Calculated properties

When As2STe2 (space group R3m) (on the lattice of Sb2STe2) is calculated with HSE06@PBE, the calculated smallest direct gap is 1.053 eV.